Computed values

In-Ga-Zn oxide (amorphous, 2:1:3 metal atomic ratio), O atom (bonded to 1 In and 2 Zn; 2.94 Å from the defect) at interstitial H (charge -1; as H on metal; nearest metals Ga at 1.7 Å, Zn at 2.0 Å, Zn at 2.4 Å, Zn at 2.8 Å and Zn at 3.2 Å); HSE06 on r2SCAN geometries (remark: such values missed their lab check; a learned potential made the glass; usually not the lowest form at this charge); electric quadrupole coupling constant C_Q of the O-17 nucleus 4.66 MHz
In-Ga-Zn oxide (amorphous, 2:1:1 metal atomic ratio), O atom (bonded to 1 In and 3 Zn at 1.99 to 2.22 Å), pristine, quenched model 6; r2SCAN meta-GGA (remark: such values missed their lab check; a learned potential made the glass); electric quadrupole coupling constant C_Q of the O-17 nucleus -1.78 MHz; asymmetry parameter η of the electric field gradient tensor 0.47